Calculated properties

Formula, Space group, System, Functional, Remark, Result
amorphous SiO2 bearing 4.1 OH groups per square nanometer, -, "surface O atom (bonded to Si, and to C of the adsorbate; accepting an H bond from O; 0.9 Å below the adsorbate-free surface's top heavy atom) beside reacted HCHO (inserted into a surface Si-O bond), surface coverage 0.69 nm⁻²", r²SCAN on r²SCAN+rVV10 geometries, "one small patch, and a learned potential made the glass; the surface is metastable, as it has a lower form; other products may be lower", net Bader charge of the oxygen atom in the ground state -1.39 e; Bader charge of O with the core hole (hole charge included) -0.79 e
one Ru atom on free-standing pristine monolayer GaS, -, -, rev-vdW-DF2 on r²SCAN+rVV10 geometries, "not checked against measurements; the highest hop lies on one face, not in the crossing", trans-sheet penetration energy barrier measured from the deepest adsorption or binding site 3.43 eV
monoclinic hafnium oxide, P21/c, "Ni_Hf defect, charge 0, spin 1, about C1 symmetry, nucleus: O with 1 Ni at 2.18 Å and 2 Hf at 2.21 to 2.25 Å, 2.18 Å from the atom with the most spin", r²SCAN on HSE06 geometries, the ground state is unsure, oxygen-17 quadrupole coupling constant (QCC) -13.4 MHz; net spin within the atom's Voronoi cell 0.889 electrons
near-interfacial nitrogen vacancy in the Al2O3/GaN(0001) system, -, "3.5 Å into the GaN from interface 2, the N face, (000-1), of GaN against Al2O3, at a site bonded to 4 Ga, Fermi level at the VBM of GaN, against N2 molecules", r2SCAN, one site in one model; not converged with the cell's size; not checked against measurements, formation energy (q = +3) 1.45 eV